Simulation summary

Q: What does mBEEF give for the (010) surface plane of Al4Ni4CoTi (space group #8) (film 4.1 angstroms in thickness) (remark: doubtful: it includes the strain energy of another functional's geometry)?
A: The surface energy is 1.9 J/m2.

Task: estimate the DFT-r2SCAN result for the (110) surface plane of Al5Ni3PtRu (space group #99) (film 6.3 angstroms in thickness).
Answer: work function 4.8 eV

Task: estimate the DFT-PBEsol result for Sn substituting for As (site 4 of 4) in In7GaAs8 (space group P2) (1 in 16).
Answer: lattice constant a 8.587 Å, lattice constant b 6.059 Å, lattice constant c 9.613 Å, mean distance from the doped site to its 4 nearest neighbours 2.717 Å and change in volume per atom 1.346 %

Task: estimate the HSE12 result for Ga3Pd2Ca3Ge (space group #189) (remark: doubtful).
Answer: density of states within about 0.2 eV of the Fermi level 0.266 states/eV per atom

Q: What does DFT-HSE06 give for a (010) film of LuYO4 (about 7 Å thick (on the ordered crystal's own axes), with Dy for the outermost Lu)?
A: The ionization energy is 5.1 eV.

Q: What does SevenNet-l3i5 (machine-learned potential) give for a substitutional Sc impurity at the Sr site in infinite-layer CuSrO2 (space group #123) (site fraction 1/8)?
A: The substitution energy is -1.7 eV.

Task: estimate the DFT-PBEsol result for a substitutional Cl impurity at the S site in Sc4As2SeS (space group #10) (site fraction 1/4).
Answer: density of states within about 0.4 eV of the Fermi level 0.420 states/eV per atom

Q: What does PET-OMat-S (machine-learned potential) give for Mn2VZrHf2Si4 (space group #8)?
A: The formation energy is -0.6 eV/atom.

Task: estimate the mBEEF result for Zn2NbHf (space group #123).
Answer: density of states within about 0.4 eV of the Fermi level 0.597 states/eV per atom

Q: What does PBEsol+DMFT give for a neutral Co vacancy in CoFeBaP2 (space group #119) (25-atom host supercell)?
A: The largest lasting moment of a d shell in the paramagnet is 0.202 μB and the largest instantaneous moment of a d shell is 1.714 μB.

Task: estimate the DFT-r2SCAN result for a neutral O vacancy (next to 1 Ni and 1 Sb) in NiBa3Sb2O9 (space group #164) (30-atom host supercell).
Answer: net spin moment of the cell 3.999 μB and largest spin moment on one atom 1.702 μB

Task: estimate the DFT-r2SCAN result for the (110) surface plane of calcium metavanadate (space group #15) (film 14.0 angstroms in thickness).
Answer: calculated smallest direct gap 3.316 eV

Q: What does HSEsol give for Ge7S3SeTe3 (space group #1) (remark: doubtful)?
A: The calculated widest gap near the Fermi level is 0.336 eV and the calculated gap between filled and empty levels is 0.336 eV.

Task: estimate the SevenNet-l3i5 (machine-learned potential) result for Zn2Be2MgS5 (space group #160).
Answer: lowest optical phonon at the zone centre (negative if imaginary) 48.34 cm⁻¹

Task: estimate the DFT-HSE06 result for the (11-20) surface plane of Pb2NaRbAs2 (space group #156) (film 8.5 angstroms in thickness).
Answer: surface energy 0.4 J/m2

Task: estimate the DFT (LDA) result for Pt2Pd2Fe (space group #8) (remark: doubtful: it includes the strain energy of another functional's geometry).
Answer: formation energy 0.0 eV/atom